DFT results

tetragonal Al2At3 [I41/amd] was studied in r2SCAN, where its volume equals 38.1 Å³ per atom. Within LDA, rhombohedral Mg3Y2O6 [R3m] is found to have a calculated smallest direct gap of 2.112 eV.